Compound; Space group; Case; Functional; Theoretical band gap [eV]; observed
monoclinic ordered PtS0.5Se1.5; No. 6; 2D slab, 2 ML; rVV10; 0.39; -
orthorhombic HfTi2O; No. 65; (100)-oriented surface, film 9.2 angstroms in thickness; HSE06; 0.00; -
niobium hemicarbide; -; (010)-cut slab, approx. thickness 8 Å, V instead of the outermost Nb; r2SCAN; 0.00; -
hexagonal TmPtP; No. 187; -; r2SCAN; 0.00; -
PtPd3; P-6m2; (11-20) surface, 5.5 Å film; optB88-vdW; 0.00; -
Ta3GeSi5; C2; (001) surface, 6.6 Å film; rev-vdW-DF2; 0.00; -
orthorhombic tin(II) oxide; No. 19; (010)-oriented surface, film 13.6 angstroms in thickness; r2SCAN; 1.38; bulk SnO (P4/nmm): band gap = 0.7 eV (indirect, optical absorption)
BaMo3Te3; P63/m; (0001) surface, 9.1 Å film; PBEsol; 0.00; -